First-principles data

We ran SCAN on BiAlMg₁₀ (C2) (remark: doubtful: the k-mesh, or the interpolation on it, may be too coarse) and found that its density of states within about 0.4 eV of the Fermi level is 0.417 states/eV per atom.

We ran GGA-PBEsol on MnPBr (Pca2₁) (nonmagnetic calculation) (remark: doubtful) and found that its density of states within about 0.4 eV of the Fermi level is 1.246 states/eV per atom.

When TiScN₂ (P3m1) is calculated with GGA-PBEsol, the density of states within about 0.4 eV of the Fermi level is 0.269 states/eV per atom.

We ran GGA-PBE on Cr₃WO₈ (Pm) and found that its density of states within about 0.4 eV of the Fermi level is 0.326 states/eV per atom, its spin polarisation near the Fermi level is 76.69 % and its largest spin moment on one atom is 2.131 μB.

When Mo₂WNbS₈ (Pmm2) (-1% biaxial strain parallel to (010)) is calculated with optB88-vdW, the density of states within about 0.4 eV of the Fermi level is 0.230 states/eV per atom.

We ran r2SCAN+rVV10 on W₂V₂Se₇Te (P3m1) (using the Ta₂W₂Se₇Te cell parameters) and found that its density of states within about 0.4 eV of the Fermi level is 0.219 states/eV per atom, its spin polarisation near the Fermi level is 9.27 % and its largest spin moment on one atom is 1.188 μB.

We ran r²SCAN on VNbO4 (I-4m2) (no spin) and found that its density of states within about 0.4 eV of the Fermi level is 0.525 states/eV per atom and its energy relative to the ferromagnetic start is 884.6 meV per V atom.

When Co₂VTiSi₂ (Pmc2₁) (-2.4% [001] uniaxial strain) is calculated with GGA-PBE, the density of states within about 0.4 eV of the Fermi level is 0.801 states/eV per atom, the energy relative to the unstrained cell is 5.487 meV/atom and the uniaxial stress, positive in tension is -5.705 GPa.

We ran GGA-PBE on La3FeAl2O9 (P4/mmm) (+3% uniaxial strain along [001]) and found that its density of states within about 0.4 eV of the Fermi level is 0.158 states/eV per atom, its spin polarisation near the Fermi level is -47.62 % and its uniaxial stress, positive in tension is 3.142 GPa.

We ran GGA-PBE on ZnAl₁₃Co₂ (Amm2) and found that its density of states within about 0.4 eV of the Fermi level is 0.508 states/eV per atom.

We ran GGA-PBEsol on VTiO₄ (Pnc2) (-2% [001] uniaxial strain) and found that its density of states within about 0.4 eV of the Fermi level is 0.418 states/eV per atom, its spin polarisation near the Fermi level is 91.49 %, its largest spin moment on one atom is 0.936 μB, its energy relative to the unstrained cell is 3.082 meV/atom and its uniaxial stress, positive in tension is -4.832 GPa.

We ran rev-vdW-DF2 on GeGa₂Sb₂Te₇ (P3m1) and found that its density of states within about 0.4 eV of the Fermi level is 0.392 states/eV per atom.

When In (Cmce) is calculated with GGA-PBEsol, the density of states within about 0.4 eV of the Fermi level is 0.302 states/eV per atom and the highest zone-centre vibration of the computed cell is 157.8 cm⁻¹.

When Re₂W₂S₄TeSe₃ (Pm) (at 1.5 gigapascals) is calculated with GGA-PBE, the density of states within about 0.4 eV of the Fermi level is 0.385 states/eV per atom.

We ran GGA-PBEsol on C₉Si₇ (Pm) and found that its density of states within about 0.4 eV of the Fermi level is 0.124 states/eV per atom.

We ran WC on VWO5 (Pmn21) and found that its density of states within about 0.4 eV of the Fermi level is 0.202 states/eV per atom, its spin polarisation near the Fermi level is 74.98 % and its largest spin moment on one atom is 0.544 μB.